Simulation summary

crystal  symmetry  case  theory  result  observed
InAs  -  +3% (110) biaxial strain  PBE  lowest zone-center optical phonon frequency (negative if imaginary) 184.6 cm-1  -
fluorite-type TiH$_2$  -  under 3 GPa  PBE  lowest zone-center optical phonon frequency (negative if imaginary) 1140 cm-1  -
Ga$_2$AlP$_3$  Cc  -  GFN1-xTB (tight binding)  lowest zone-center optical phonon frequency (negative if imaginary) 75.30 cm-1  -
RbGeBr2I  P4/mmm  -  PBE+SOC  lowest zone-center optical phonon frequency (negative if imaginary) -92.61 cm-1  -
ordered InP$_{0.5}$As$_{0.25}$Sb$_{0.25}$  P$\bar{4}$m2  under 2 GPa  PBEsol  lowest zone-center optical phonon frequency (negative if imaginary) 37.39 cm-1  -
LiSbZr$_2$O$_6$  C2/m  -  MACE-MPA-0 (machine-learned potential)  lowest zone-center optical phonon frequency (negative if imaginary) -111.3 cm-1  -
HfAl$_2$CdO$_6$  P$\bar{3}$m1  +1.5% (0001) biaxial strain  PBE  lowest zone-center optical phonon frequency (negative if imaginary) 74.59 cm-1; ⟨ε$_∞$⟩ 4.281  -
SrAs$_2$O$_6$  P$\bar{3}$1m  under 4 GPa  LDA  lowest zone-center optical phonon frequency (negative if imaginary) 147.0 cm-1  -
CdAg$_2$Ni$_2$Ge  P$\bar{6}$m2  -  PET-OMat-S (machine-learned potential)  lowest zone-center optical phonon frequency (negative if imaginary) -66.63 cm-1  -
GaP  I4mm  under 1.5 GPa  optB88-vdW  lowest zone-center optical phonon frequency (negative if imaginary) 193.2 cm-1  -
NiRuSi$_4$  R$\bar{3}$m  -  PET-OMat-S (machine-learned potential)  lowest zone-center optical phonon frequency (negative if imaginary) 85.92 cm-1  -
rock-salt LiCl  Fm$\bar{3}$m  -1% (110) biaxial strain  PBEsol  lowest zone-center optical phonon frequency (negative if imaginary) 211.3 cm-1; ⟨ε$_∞$⟩ 3.102; static refractive index n(0) averaged over directions 1.761  unstrained LiCl (Fm-3m): electronic permittivity = 2.79 (low temperature); unstrained LiCl (rocksalt, Fm-3m): refractive index = 1.66 (single crystal)